DFT results

At the a collision-limit estimate on ωB97M(2)//PBE0-D3(BJ) level, the gas-phase reaction BEt2 → BEt + Et (remark: not checked against measurements) shows a log10 of the upper-bound first-order rate constant (s⁻¹) in the high-pressure limit at 200 °C of -14.7, a log10 of the upper-bound first-order rate constant (s⁻¹) in the high-pressure limit at 300 °C of -8.7 and a log10 of the upper-bound first-order rate constant (s⁻¹) in the high-pressure limit at 400 °C of -4.6.

At the HSE06 (relaxed in HSE06) level, a substitutional nitrogen impurity (N_O) in amorphous In-Ga-Zn-O of composition In:Ga:Zn = 4:1:1 (oxygen position formerly bound to one gallium (2.07 Å) and three indium atoms (2.18, 2.19, 2.20 Å)) (remark: a learned potential made the glass; not checked against measurements, and a related check on crystals missed; the RPA puts such levels lower in energy; one site in one model) shows a (+1/-1) charge transition level below the CBM of 0.50 eV.

At the transition-state theory on optB88-vdW//r2SCAN+rVV10 level, RuO4 adsorbed on a full inhibitor layer of benzenethiol (bound by PhSH → C6H5* + S* + ½ H2; 1.9 per nm²), less one molecule per cell, on bare Ru(0001) (1.57 nm² cell, gas at 10 Pa) (remark: not checked against measurements; with estimated vibrations) shows a log10 of the equilibrium fractional coverage by the intact molecule at 250 °C, ignoring reactions of 0.0.

According to rev-vdW-DF2, the reaction CHC* → C2* + H* on Si-terminated ZrSi2(021) (axes c < a < b) (remark: not checked against measurements) has a reaction energy for separately adsorbed reactants and products of -0.05 eV.

According to HSE06, interstitial N in alpha-quartz SiO2 in P3221 (charge 0, spin 1/2, about C1 symmetry, nucleus: O with 2 Si at 1.60 to 1.61 Å, 2.65 Å from the atom with the most spin) has a smallest-magnitude principal value of the ¹⁷O hyperfine tensor of -4.44 MHz, a ¹⁷O principal hyperfine coupling constant (middle by magnitude) of -4.47 MHz, an oxygen-17 hyperfine interaction tensor eigenvalue farthest from zero of -9.40 MHz and a core spin-polarisation contribution to A_iso(¹⁷O) of 0.96 MHz.

At the r²SCAN level, a Zn atom (bonded to 4 O; 3.10 Å from the defect) at interstitial H (charge -1; as a hydroxyl; nearest metals Zn at 2.4 Å, Zn at 2.4 Å, Zn at 2.6 Å, Zn at 2.8 Å and Zn at 2.9 Å) in amorphous indium zinc oxide with an atomic In:Zn ratio of 1:5 (remark: such values missed their lab check; a learned potential made the glass; it may ionize in a larger cell; metals trap two of the electrons, and in HSE06 such forms are almost never as stable as charge +1; includes a lasting rearrangement of the glass) shows a ⁶⁷Zn NQCC (C_Q) of 17.4 MHz and an electric field gradient asymmetry parameter of 0.54.

At the ωB97M-V//ωB97X-D3(BJ) level, the gas-phase dissociation OiPr → iPr + O (parent molecule: isopropoxyl radical) (remark: not checked against measurements) shows a ΔE_diss(0 K) of 3.97 eV.

At the r2SCAN + transition-state theory with r2SCAN vibrations level, Ni2Si in Pnma (0.2 at.% excess Ni) (remark: this method missed its lab check on diffusion in compounds; a lower path may exist) shows an Arrhenius activation energy of the b-axis net-transport diffusion coefficient (not the tracer one) of Si at 300 °C of 1.55 eV, a log₁₀(Db / cm² s⁻¹) for net Si transport at 100 °C (non-tracer) of -26.7, a log₁₀(Db / cm² s⁻¹) for net Si transport at 300 °C (non-tracer) of -19.4, a log₁₀(Db / cm² s⁻¹) for net Si transport at 400 °C (non-tracer) of -17.4, a frequency factor D0 of the silicon net-transport diffusivity (not the tracer value), b-axis direction of 2e-06 cm²/s and a Va of D_Si parallel to the b-axis (net-transport diffusivity, not tracer) of 0.59 atomic volumes.

According to HSE06, an In atom occupying a B lattice site (In_B) in monoclinic Al7BN8 in Cm, #8 (ordered phase of the alloy) has a minimum In–N interatomic distance in charge state 0 of 2.11 Å, an off-center displacement of In (charge state 0) of 0.08 Å, a minimum In–N interatomic distance in charge state -2 of 2.20 Å and an off-center displacement of In (charge state -2) of 0.23 Å.

At the ωB97X-D3(BJ) level, gaseous As(SiH3)2⁺ (singlet, rearranged, cation of: bis(silyl)arsenic) shows an As-Si distance (min.) of 2.227 Å.

According to r2SCAN-D4//ωB97X-D3(BJ), electron-impact cracking of Ga(SiH3)3 gas to Ga(SiH3)2⁺ + SiH3 + 2e⁻ (remark: not checked against measurements) has a thermochemical threshold at 0 K of 9.02 eV.

At the scalar-relativistic MP2 level, the Xe + Pb system (two neutral atoms in free space) (lowest-energy electronic solution found, classical scattering integral over the repulsive part of the pair potential, energy as ECM) (remark: not checked against measurements) shows a cross section for momentum transfer at an energy of 100 eV of 6.50 Å², a cross section for momentum transfer at an energy of 300 eV of 4.15 Å², a cross section for momentum transfer at an energy of 1000 eV of 2.40 Å² and a cross section for momentum transfer at an energy of 3000 eV of 1.33 Å².

At the HSE06-D3(BJ)//r2SCAN+rVV10 level, the etch step (*N)2ZrF2 + H2O(g) → (*N)ZrF2(OH) + *NH (H2O breaking the Zr-N back bond; once the site has reacted with 1 HF; Zr in place of the reacting Si atom; the site also has a dative bond to *NH; the site also has a dative bond to *NH2) on β-Si3N4(0001) with 6.0 NH2 and 6.0 NH per nm² (1.50 nm² cell) shows a calculated Eg of the thin slab before reaction, surface states included of 4.49 eV, an E_HOMO − E_vac of the slab before reaction of -5.35 eV, a lowest unoccupied orbital energy of the initial slab on the absolute vacuum scale of -0.86 eV and a calculated bandgap of the thin slab with surface states in the adsorbed-product configuration of 4.52 eV.

According to DLPNO-CCSD(T)/CBS//B3LYP-D4 plus ωB97M-V/SMD solvation, the aqueous oxidation of the Si-Si bond of SiH2(OH)-SiH2BH3⁻ (a cluster model of boron-doped silicon) by H2O2 (3 further explicit waters, etchant at 1 mol/L, multistep oxidation) (remark: this method missed its lab check) has a free energy of the pre-reaction complex with respect to the isolated reactants at 25 °C of 24.1 kJ/mol, a G(TS1) − ΣG(isolated reactants) at 25 °C (Si–O bond formation and 3 H transfers) of 117.5 kJ/mol, a ΔG(INT) vs. separated reactants (adduct, 25 °C) of 102.4 kJ/mol, a free energy of the second transition state (formation of the Si-O bond, cleavage of the Si-Si and O-O bonds and 3 hydrogen transfers) with respect to the isolated reactants at 25 °C of 120.8 kJ/mol and a ΔGPC relative to isolated reactants (T = 25 °C) of -520.3 kJ/mol.

According to PBE0-D3(BJ)//ωB97X-D3(BJ), the gas-phase dissociation InMe2(AsH3) → InMe2 + AsH3 (remark: not checked against measurements) has a ΔE_diss(0 K) of 0.21 eV.

At the r2SCAN+rVV10//rev-vdW-DF2 level, Ir(CH2CHCH2)3_ad → Ir(CH2CHCH2)2(CH2CCH2)_ad + H_ad on IrSi (011) (Si-terminated, axes b < a < c) (remark: this method puts whole depositions too far uphill) shows a reaction energy for separately adsorbed reactants and products of -1.70 eV.

At the PBEsol + transition-state theory with r2SCAN vibrations level, the Ru adatom on the Al/Ru-terminated (110) surface of Os2Al3-type Ru2Al3 (ideal, unreconstructed surface) (remark: the same calculation in r2SCAN missed its lab check on pure metals' adatoms; its lowest form is Ru on Al's site plus Al adatom; this ideal face wouldn't be stable in equilibrium; uses lower magnetic states in which it wasn't relaxed) shows a log10 of the surface-defect hopping diffusivity in cm²/s at 300 °C, transverse to [-110] of -16.6, a decimal logarithm of the thickness-weighted surface mass diffusivity δD in cm³/s at 100 °C, across [-110], in the stoichiometric crystal of -50.8, a decimal logarithm of the thickness-weighted surface mass diffusivity δD in cm³/s at 300 °C, across [-110], in the stoichiometric crystal of -36.4 and a decimal logarithm of the thickness-weighted surface mass diffusivity δD in cm³/s at 400 °C, across [-110], in the stoichiometric crystal of -32.5.

At the ωB97M-V//ωB97X-D3(BJ) level, gaseous Ga(iPr)3 (name: triisopropylgallium) shows a contribution of gallium 4p atomic orbitals to the molecular orbital holding the excess electron in the relaxed anion of 66 %, a contribution of gallium 4s atomic orbitals to the molecular orbital holding the excess electron in the relaxed anion of 12 %, a contribution of carbon 2p atomic orbitals to the molecular orbital holding the excess electron in the relaxed anion of 9 %, a contribution of hydrogen 1s atomic orbitals to the molecular orbital holding the excess electron in the relaxed anion of 5 %, an excess-electron orbital weight outside the occupied free-atom shells (relaxed anion) of 5 % and a r.m.s. radius of the attached electron's orbital in the geometry-optimised anion of 2.2 Å.

At the a collision-limit estimate on PBE0-D3(BJ) level, the gas-phase reaction Y(OH)3 → Y(OH)2 + OH (remark: not checked against measurements) shows a log10 of the upper-bound first-order rate constant (s⁻¹) in the high-pressure limit at 200 °C of -37.1, a log10 of the upper-bound first-order rate constant (s⁻¹) in the high-pressure limit at 300 °C of -27.5 and a log10 of the upper-bound first-order rate constant (s⁻¹) in the high-pressure limit at 400 °C of -20.8.

According to r2SCAN with HSE06 band edges, the Cr interstitial (Cr_i) in fluorite CeO2 (remark: a lower state may be missing; an unsure finite-size correction) has an E_ZPL (electron capture, initial charge +4) of 2.09 eV, a reorganization energy for electron capture by the q = +4 defect of 0.65 eV, an avg. phonon energy (e⁻ capture at q = +4) of 45 meV, a S (Huang–Rhys, lower bound) for e⁻ capture at q = +4 of 14.4, a classical CC-diagram barrier to nonradiative electron trapping by a defect of charge +4 of 0.81 eV and an emission bandwidth at 300 K for electron capture by a center of charge +4 of 0.48 eV.

At the HSE06 on r2SCAN geometries level, a Ga atom (bonded to 4 O; 3.86 Å from the defect) at an O vacancy holding one H (charge -1; as H on metal; the missing O was bonded to 2 In, 1 Ga and 1 Zn; nearest metals In at 1.5 Å, In at 1.8 Å, In at 2.6 Å, In at 2.8 Å and Ga at 3.4 Å) in amorphous In-Ga-Zn oxide (In:Ga:Zn = 2:3:1) (remark: such values missed their lab check; a learned potential made the glass; metals trap two of the electrons, and in HSE06 such forms are almost never as stable as charge +1) shows a C_Q (e²qQ/h) of ⁷¹Ga of -20.7 MHz.

According to LAK on r2SCAN geometries, an In atom (with a share of the trapped electrons; neighbours O at 2.16, 2.17 and 2.32 Å; nearest metal In at 2.93 Å; 1.85 Å from the defect) at an O vacancy (charge 0; the missing O was bonded to 2 In and 1 Ga; nearest metals In at 1.8 Å, In at 2.3 Å, Ga at 3.0 Å, Ga at 3.1 Å and Ga at 3.3 Å) in amorphous In-Ga oxide (In:Ga = 1:1) (remark: such values missed their lab check, which had only other elements; a learned potential made the glass) has a quadrupole coupling constant C_Q of ¹¹⁵In of -372 MHz and an electric field gradient asymmetry parameter of 0.76.

At the HSE06-D3//r2SCAN+rVV10 level, aniline adsorbed on Si0.5Ge0.5(100)-(2×1), with one H on each dimer atom (intact molecule, surface coverage 0.82 nm^-2) (remark: not checked against measurements; one random arrangement of the alloy) shows a binding energy to the surface (negative if bound) of -0.51 eV.

At the ωB97X-D3(BJ) level, the activated complex in the gas-phase reaction between MoCl5 and Si(NH2)4 yielding Mo(NH2)Cl4 and SiCl(NH2)3 (doublet path; second reactant: a molecular model of an amino group; surface modeled: silicon nitride) shows an imaginary frequency magnitude of 170 cm^-1, a Hirshfeld fragment charge (first reactant) of -0.05 e and an α minus β electron population on the first reactant's atoms of 1.00.